Computed values

We ran LAK ΔSCF on r²SCAN geometries on an O atom (neighbours Ga at 1.88 Å (which has 4 O), Ga at 1.91 Å (4 O), Zn at 2.05 Å (4 O), Zn at 2.23 Å (4 O); 2.73 Å from the defect) at an O vacancy holding two H (charge 0; as two H on metals; the missing O was bonded to 2 Ga and 1 Zn; nearest metals Ga at 1.9 Å, Zn at 2.1 Å, Ga at 2.5 Å, Ga at 3.1 Å and Zn at 3.4 Å) in InGaZnO4 (amorphous) (remark: not checked against measurements; a learned potential made the glass) and found that its O 1s core-level binding energy shift relative to the O average in the defect-free film is 1.22 eV.